compound & space group & theory & result \\
\hline
orthorhombic GeS2 & - & r2SCAN+rVV10 & first-neighbor distance r(Ge–S) 2.22 Å \\
Sr5CaAg6 & No. 71 & r²SCAN & optical dielectric constant (real part, 633 nm) 0.45; ε″(633 nm) 8.1 \\
LiInGe2O6 & No. 15 & r²SCAN & V/N 12 Å^3/atom \\
Mg3Rh3In & No. 166 & r²SCAN & rhodium 4d occupation number per atom 8.8; centre of gravity of the occupied Rh 4d states with respect to the Fermi energy -1.94 eV; indium 5s occupation number per atom 1.3; centre of gravity of the occupied In 5s states with respect to the Fermi energy -6.18 eV; indium 5p occupation number per atom 2.4; centre of gravity of the occupied In 5p states with respect to the Fermi energy -3.08 eV \\